Calculated properties

orthorhombic Mg$_{2}$LaYSc$_{2}$Pt$_{4}$ (No. 21) by AM05 (remark: doubtful: it includes the strain energy of another functional's geometry) → ΔH$_{mix}$ relative to MgLaScPt$_{2}$ (I$\bar{4}$m2) and MgYScPt$_{2}$ (I$\bar{4}$m2) -0.330 meV atom⁻¹